First-principles data

At the HSE06 with spin–orbit coupling level, conduction electrons in alpha-CaB$_{2}$H$_{8}$ [Fddd] shows a thermoelectric power at 300 K and a carrier density of 1e+18 cm⁻³ of -441 μV/K, a thermoelectric power at 300 K and a carrier density of 1e+19 cm⁻³ of -248 μV/K, a thermoelectric power at 300 K and a carrier density of 1e+20 cm⁻³ of -89 μV/K and a thermoelectric power at 300 K and a carrier density of 1e+21 cm⁻³ of -18 μV/K.
At the r2SCAN+rVV10 level, BaLiSb [P6$_{3}$/mmc] (T/K = 300) shows a phonon frequency below which 50% of the heat is carried of 54 cm-1 and a phonon frequency below which 90% of the heat is carried of 86 cm-1.
At the r2SCAN level, RbOH·H$_{2}$O [Cmc2$_{1}$] shows a largest effective transverse piezoelectric coefficient of a clamped film of 0.23 C/m² and a (e$_{31}$,f²/ε)_max of 1.2 GPa.
At the r2SCAN level, LiNdP4N8 [Pnma] (at 600 K) shows a 100 × F$_{cubic}$/F$_{harmonic}$ at classical thermal displacements of 16, a percentage share of four-phonon interactions in the scattering of heat-conducting phonons of 8 and a Wigner coherence term as a percentage of total κ$_{L}$ of 17.
According to r2SCAN, ZrPt$_{2}$Ba$_{3}$O$_{9}$ [P6$_{3}$/mmc] (T/K = 300) has an ω at 50% κ$_{ph}$ accumulation (100 nm grains) of 77 cm-1 and an ω at 90% κ$_{ph}$ accumulation (100 nm grains) of 294 cm-1.
According to r2SCAN, ZnCu$_{2}$SiTe$_{3}$S [Cm] has an effective LO phonon energy ħω_LO of 28 meV.
According to r2SCAN, SrBiO$_{5}$N [Cm] has an electron polaron coupling constant α of 5.94, a Fröhlich coupling constant α for holes of 5.20, a polaron binding energy for holes of 254 meV, a polaron mass for holes of 11 m0 and an effective LO phonon energy ħω_LO of 45 meV.
At the r2SCAN+rVV10 and r2SCAN level, MgSr$_{2}$SbAs [Cmc2$_{1}$] shows a largest squared electromechanical coupling factor for thickness-shear vibration of 4.9 %, a largest effective transverse piezoelectric coefficient of a clamped film of 0.46 C/m² and a (e$_{31}$,f²/ε)_max of 1.7 GPa.
According to r2SCAN+rVV10, AuS [C2/m] has an Au a-axis RMS displacement at 298 K of 0.137 Å, a root mean square displacement (RMSD) of Au along the crystallographic b axis at 298 K of 0.114 Å, an rms thermal displacement of Au atoms parallel to c at 298 K of 0.104 Å, a S a-axis RMS displacement at 298 K of 0.133 Å, a root mean square displacement (RMSD) of S along the crystallographic b axis at 298 K of 0.102 Å and an rms thermal displacement of S atoms parallel to c at 298 K of 0.115 Å.
At the HSE06 with spin–orbit coupling level, p-type carriers in ordered Cd$_{0.5}$Zn$_{0.5}$SiP$_{2}$ [I$\bar{4}$] shows a thermoelectric power at 600 K and a carrier density of 1e+18 cm⁻³ of 670 μV/K, a thermoelectric power at 600 K and a carrier density of 1e+19 cm⁻³ of 472 μV/K, a thermoelectric power at 600 K and a carrier density of 1e+20 cm⁻³ of 284 μV/K and a thermoelectric power at 600 K and a carrier density of 1e+21 cm⁻³ of 128 μV/K.
At the r2SCAN level, Pd$_{3}$Ca$_{2}$O$_{8}$ [C2/m] (T/K = 600) shows a phonon frequency below which 50% of the heat is carried of 76 cm-1 and a phonon frequency below which 90% of the heat is carried of 193 cm-1.
At the r2SCAN level, TiBaO$_{3}$ [P2$_{1}$/m] shows an average on-site harmonic force constant for barium of 99 N/m, an average on-site harmonic force constant for titanium of 507 N/m and an average on-site harmonic force constant for oxygen of 198 N/m.